DFT results

According to HSE06 hybrid DFT, monoclinic Bi3 Ga1 S3 Te3 (space group Pm) (-1.2% biaxial strain parallel to (001)) has a strong optical absorption onset E_onset at 10 μm⁻¹ of 2.029 eV, a 589 nm reflectivity of 44.98 %, a refractive index n (λ = 589 nm) of 4.983, a k at 589 nm of 0.655, a refractive index n (λ = 193 nm) of 0.928 and a k at 193 nm of 1.817.

According to vdW-DF, monoclinic B4 Cr3 W1 (space group Pc) (+2.4% biaxial strain parallel to (001)) has a D(E) averaged from about 0.4 eV below to about 0.4 eV above EF of 0.626 states/eV per atom.

According to r2SCAN meta-GGA, rhombohedral C5 Hf1 Nb4 (space group R-3m) has a mass density of 8.839 g/cc, a mean nearest-neighbour (NN) spacing of 2.246 Å, a lattice parameter a of 3.190 Å, a lattice parameter c of 39.03 Å and an average of the 6 shortest interatomic distances from the Nb site of 2.248 Å.

According to r2SCAN meta-GGA, monoclinic Cd1 Mn1 Se2 (space group Cm) (+0.8% biaxial strain parallel to (001)) has a hole effective mass mh* harmonically averaged over directions of 0.448 m₀, a largest local magnetic moment (spin contribution) of 4.395 μ_B, a strain energy per atom of 0.953 meV per atom and a direction-averaged in-plane stress σip (positive for tension) of 0.699 GPa.

At the r2SCAN meta-GGA level, Hf2Ti2PdCu (space group Cmmm) shows an atomic volume of 17.4 Å³ per atom.

At the HSE12s level, orthorhombic B4 N5 Sc1 (space group Imm2) shows a calculated bandgap of 1.29 eV.

At the DFT (PBEsol) level, dhcp aluminium (space group P63/mmc) (+1.5% biaxial strain parallel to (0001)) shows a lowest zone-centre optic mode frequency (negative when imaginary) of 87.31 cm-1.

At the TPSS level, perovskite rubidium calcium hydride (+0.8% biaxial strain parallel to (001)) shows a calculated minimum vertical band gap of 3.665 eV.

According to AM05, CrPt2Cd (space group P4/mmm) (+2.4% uniaxial strain along [110]) has a net magnetic moment μ of 0.00 μB per atom.

According to MACE-MPA-0 (machine-learned potential), orthorhombic Pd1 Si1 Ti1 (space group Pnma) has a heat of formation of -0.85 eV per atom.

At the DFT-LDA level, MnSiAl2 (space group I4/mmm) (remark: doubtful) shows a bulk modulus of 115 GPa.

At the HSE06+D3 level, C10H8N2S2 (space group P21/c) (at 1 GPa) shows a lattice parameter a of 8.098 Å, a unit-cell edge length b of 6.391 Å, a lattice parameter c of 9.368 Å, a mass density of 1.636 g/cc, a mean nearest-neighbour (NN) spacing of 1.235 Å and a shortest bond length from S to its first coordination sphere of 1.717 Å.

At the HSE06 hybrid DFT level, Fe2Co5 (space group Immm) shows a D(E) averaged from about 0.2 eV below to about 0.2 eV above EF of 0.295 states/eV per atom, a spin polarisation near the Fermi level of -36.28 % and a largest local magnetic moment (spin contribution) of 3.135 μ_B.

At the DFT-LDA level, orthorhombic Al8 Ir1 Ni2 Pt1 W4 (space group Fmm2) (remark: doubtful: it includes the strain energy of another functional's geometry) shows a heat of formation of -0.33 eV per atom.

At the r2SCAN meta-GGA level, tetragonal Ni2 Si4 Ti1 V1 (space group P4/mmm) (P4/mmm chemical order, 33% hetero-pairs) shows a D(E) averaged from about 0.4 eV below to about 0.4 eV above EF of 0.504 states/eV per atom, a spin polarisation near the Fermi level of 11.23 % and a largest local magnetic moment (spin contribution) of 1.008 μ_B.

According to RPA@r2SCAN, GeH4 (space group I-43m) has a heat of formation of 0.12 eV per atom.